Simulation summary

HSE06 + SOC predicts that holes in KYP<sub>2</sub>O<sub>7</sub> (Cmcm) has a Seebeck coefficient (1e+18 cm⁻³ doping, 900 K) of 830 uV/K, a Seebeck coefficient (1e+19 cm⁻³ doping, 900 K) of 632 uV/K, a Seebeck coefficient (1e+20 cm⁻³ doping, 900 K) of 434 uV/K and a Seebeck coefficient (1e+21 cm⁻³ doping, 900 K) of 238 uV/K. HSE06 + SOC gives holes in Ba<sub>2</sub>SnTe<sub>3</sub> (C2/c) a Seebeck coefficient (1e+18 cm⁻³ doping, 900 K) of 765 uV/K, a Seebeck coefficient (1e+19 cm⁻³ doping, 900 K) of 567 uV/K, a Seebeck coefficient (1e+20 cm⁻³ doping, 900 K) of 368 uV/K and a Seebeck coefficient (1e+21 cm⁻³ doping, 900 K) of 166 uV/K. HSE06 + SOC predicts that holes in MgHgSn2P4 (I-4) has a Seebeck coefficient (1e+18 cm⁻³ doping, 900 K) of 696 uV/K, a Seebeck coefficient (1e+19 cm⁻³ doping, 900 K) of 498 uV/K, a Seebeck coefficient (1e+20 cm⁻³ doping, 900 K) of 304 uV/K and a Seebeck coefficient (1e+21 cm⁻³ doping, 900 K) of 132 uV/K. HSE06 + SOC gives holes in Ca2TeO5 (C2/c) a Seebeck coefficient (1e+18 cm⁻³ doping, 900 K) of 757 uV/K, a Seebeck coefficient (1e+19 cm⁻³ doping, 900 K) of 559 uV/K, a Seebeck coefficient (1e+20 cm⁻³ doping, 900 K) of 362 uV/K and a Seebeck coefficient (1e+21 cm⁻³ doping, 900 K) of 177 uV/K. HSE06 + SOC gives n-type carriers in lacroixite (NaAl(PO<sub>4</sub>)F) a Seebeck coefficient (1e+18 cm⁻³ doping, 900 K) of -540 uV/K, a Seebeck coefficient (1e+19 cm⁻³ doping, 900 K) of -344 uV/K and a Seebeck coefficient (1e+20 cm⁻³ doping, 900 K) of -160 uV/K. HSE06 + SOC gives n-type carriers in fergusonite LuNbO<sub>4</sub> a Seebeck coefficient (1e+18 cm⁻³ doping, 900 K) of -832 uV/K, a Seebeck coefficient (1e+19 cm⁻³ doping, 900 K) of -634 uV/K, a Seebeck coefficient (1e+20 cm⁻³ doping, 900 K) of -436 uV/K and a Seebeck coefficient (1e+21 cm⁻³ doping, 900 K) of -240 uV/K. r2SCAN + SOC predicts that electrons in Cs3SiF7 (P4/mbm) has a Seebeck coefficient (1e+18 cm⁻³ doping, 900 K) of -534 uV/K, a Seebeck coefficient (1e+19 cm⁻³ doping, 900 K) of -337 uV/K and a Seebeck coefficient (1e+20 cm⁻³ doping, 900 K) of -155 uV/K. r2SCAN + SOC predicts that holes in ordered Mg<sub>0.5</sub>Cd<sub>0.5</sub>Se (Cm) has a Seebeck coefficient (1e+18 cm⁻³ doping, 900 K) of 713 uV/K, a Seebeck coefficient (1e+19 cm⁻³ doping, 900 K) of 515 uV/K, a Seebeck coefficient (1e+20 cm⁻³ doping, 900 K) of 320 uV/K and a Seebeck coefficient (1e+21 cm⁻³ doping, 900 K) of 146 uV/K. r2SCAN + SOC gives holes in YbMgGa<sub>4</sub> (P-6m2) (remark: The undoped crystal's own electrons and holes change the coefficient by 10 μV/K or more up to 10²¹ per cm³ at 300 K, up to 10²¹ at 600 K and up to 10²¹ at 900 K, and the second set's often at heavier doping and lower temperature too. Those values, of which some even have their sign reversed, hang on the overlap, and on giving electrons and holes the same relaxation time. r2SCAN can close a real gap. HSE06 gives these bands no gap) a Seebeck coefficient (1e+18 cm⁻³ doping, 900 K) of -64 uV/K, a Seebeck coefficient (1e+19 cm⁻³ doping, 900 K) of -64 uV/K, a Seebeck coefficient (1e+20 cm⁻³ doping, 900 K) of -64 uV/K and a Seebeck coefficient (1e+21 cm⁻³ doping, 900 K) of -69 uV/K. r2SCAN + SOC predicts that electrons in HfTi3O8 (P-1) (remark: The electrons are so heavy that they may hop rather than move in bands, which the calculation assumes) has a Seebeck coefficient (1e+18 cm⁻³ doping, 900 K) of -858 uV/K, a Seebeck coefficient (1e+19 cm⁻³ doping, 900 K) of -660 uV/K, a Seebeck coefficient (1e+20 cm⁻³ doping, 900 K) of -461 uV/K and a Seebeck coefficient (1e+21 cm⁻³ doping, 900 K) of -262 uV/K. r2SCAN + SOC predicts that electrons in Bi2O3 (P21/c) has a Seebeck coefficient (1e+18 cm⁻³ doping, 900 K) of -739 uV/K, a Seebeck coefficient (1e+19 cm⁻³ doping, 900 K) of -541 uV/K, a Seebeck coefficient (1e+20 cm⁻³ doping, 900 K) of -343 uV/K and a Seebeck coefficient (1e+21 cm⁻³ doping, 900 K) of -145 uV/K. r2SCAN + SOC predicts that holes in costibite CoSbS (Pmn2<sub>1</sub>) (remark: The undoped crystal's own electrons and holes change the coefficient by 10 μV/K or more up to 10²⁰ per cm³ at 300 K, up to 10²⁰ at 600 K and up to 10²⁰ at 900 K, and the second set's often at heavier doping and lower temperature too. Those values, of which some even have their sign reversed, hang on the overlap, and on giving electrons and holes the same relaxation time. r2SCAN can close a real gap. HSE06 gives these bands a gap of 0.58 eV) has a Seebeck coefficient (1e+18 cm⁻³ doping, 900 K) of -8 uV/K, a Seebeck coefficient (1e+19 cm⁻³ doping, 900 K) of -4 uV/K, a Seebeck coefficient (1e+20 cm⁻³ doping, 900 K) of 28 uV/K and a Seebeck coefficient (1e+21 cm⁻³ doping, 900 K) of 78 uV/K.